Simulation summary

[DFT-PBE] ordered Hf0.75Ti0.25S2, freestanding sheet: electron affinity = 5.54 eV
[RPBE] GaSc5N6 (space group P2/m): volume = 11.5 Å³/atom
[DFT-PBEsol] NbTa2C3 (space group I4/mmm), strained +3% in shear between [100] and [001]: density of states within about 0.2 eV of the Fermi level = 0.278 states/eV per atom, energy relative to the unstrained cell = 5.863 meV/atom, shear stress = 5.642 GPa
[DFT-PBE] Ni5PtMn2 (space group Cmmm), under uniaxial strain of +2% in the [100] direction: net moment = 1.15 μB/atom